Task: estimate the r²SCAN result for Cu4ZnAl (C2/m).
Answer: shortest distance between two atoms 2.547 Å

Q: What does WC give for LiCa2Y3S6 (C2/m) (remark: doubtful: it includes the strain energy of another functional's geometry)?
A: The energy of mixing from CaYS2 and LiYS2 in the R-3m structure is -6.190 meV/atom.